{"formula": "ordered Sr2InZn3Sn1.5Ge2.5", "sg": "Fmm2, no. 42", "case": "(001) biaxial strain, ε = +0.75%", "xc": "HISS", "calculated band-gap energy [eV]": 0.00}
{"formula": "Cu3Bi intermetallic", "sg": "I4/mmm, no. 139", "case": "using the Ni3Bi cell parameters", "xc": "WC", "calculated band-gap energy [eV]": 0.00}
{"formula": "Ga2AlB2N5", "sg": "R3m", "case": "at 9 GPa", "xc": "sX-LDA", "calculated band-gap energy [eV]": 3.65}
{"formula": "tin sulfide SnS3", "sg": "P21/m, no. 11", "case": "1.5 GPa", "xc": "QSGW", "calculated band-gap energy [eV]": 0.82}
{"formula": "C8H6O4S2W", "sg": "P-1, no. 2", "case": "2 GPa", "xc": "optB86b-vdW", "calculated band-gap energy [eV]": 1.71}
{"formula": "Y8C2BiAs3", "sg": "Amm2, no. 38", "xc": "DFT-HSE06", "calculated band-gap energy [eV]": 0.00}
{"formula": "Zn2TlAlCl4", "sg": "Cm", "xc": "DFT-r2SCAN", "calculated band-gap energy [eV]": 0.00}
{"formula": "zirconium ruthenium germanide Zr2RuGe2", "sg": "P4/mbm, no. 127", "xc": "DFT-HSE06", "calculated band-gap energy [eV]": 0.00}
{"formula": "ordered Hf2Fe2CuRhAl0.5In1.5", "sg": "Fmm2, no. 42", "case": "(001) biaxial strain, ε = +1%", "xc": "vdW-DF2", "calculated band-gap energy [eV]": 0.00}
{"formula": "Ag2TlNbO4", "sg": "I-42m", "xc": "DD-r2SCANH", "calculated band-gap energy [eV]": 3.90}
{"formula": "LaFeSnN", "sg": "P4/nmm", "case": "spins alternating (001) planes", "xc": "DFT-HSE06", "calculated band-gap energy [eV]": 0.00}
{"formula": "C11H15AgCl2N2O2", "sg": "P1, no. 1", "xc": "GW (G₀W₀@r2SCAN)", "calculated band-gap energy [eV]": 2.74}
{"formula": "Zr2Nb5 intermetallic", "sg": "I4/mmm, no. 139", "xc": "DFT-PBEsol", "calculated band-gap energy [eV]": 0.00}
{"formula": "Al2Si2O7", "sg": "Fd-3m, no. 227", "case": "using the Sc2Si2O7 cell parameters", "xc": "HSEsol", "calculated band-gap energy [eV]": 4.35}
{"formula": "strontium iron niobium oxide Sr2FeNbO6", "sg": "C2/m, no. 12", "case": "uniaxial strain ε = -1.2% along [010]", "xc": "HISS", "remark": "not the ground state", "calculated band-gap energy [eV]": 3.63, "experimental value": "unstrained Sr2FeNbO6 (cubic double perovskite, Fm-3m): band gap = 2.06 eV"}
{"formula": "Co6Ge5Al", "sg": "Cmmm", "xc": "DFT-HSE06", "calculated band-gap energy [eV]": 0.00}
{"formula": "Si9C7", "sg": "R3m, no. 160", "case": "1 GPa", "xc": "rev-vdW-DF2", "calculated band-gap energy [eV]": 0.00}
{"formula": "AsAl3N3Sb", "sg": "Cm", "xc": "optB88-vdW", "calculated band-gap energy [eV]": 0.00}
{"formula": "Ba4Sn2SO7", "sg": "C2/m, no. 12", "xc": "HISS+SOC", "calculated band-gap energy [eV]": 3.98}
{"formula": "C14H12N2O4", "sg": "P-1", "case": "at 6 GPa", "xc": "sX-LDA", "calculated band-gap energy [eV]": 2.90}
{"formula": "RhAgPtNiAl4", "sg": "Pmmm, no. 47", "xc": "vdW-DF-C09", "calculated band-gap energy [eV]": 0.00}
{"formula": "Sc4IrCu3 intermetallic", "sg": "I4/mmm, no. 139", "case": "I4/mmm ordering, 50% unlike pairs", "xc": "HISS", "calculated band-gap energy [eV]": 0.00}
{"formula": "Ni4AgPdSn8 intermetallic", "sg": "C2/m, no. 12", "case": "-3% equibiaxial strain in (001), other strain components zero", "xc": "HISS", "calculated band-gap energy [eV]": 0.00}
{"formula": "HgSb2SeSCl2", "sg": "Cm, no. 8", "case": "(100) biaxial strain, ε = +1%", "xc": "DFT-HSE06", "remark": "doubtful: two programs disagree under PBEsol", "calculated band-gap energy [eV]": 1.80}